First-principles data

Formula  Symmetry  Functional  Remark  ΔH_mix relative to PbCd₄Te₅ (Imm2) and PbCd₄Se₅ (Imm2) [meV atom⁻¹]
PbCd4TeSe4  Cm  WC  doubtful: it includes the strain energy of another functional's geometry  0.585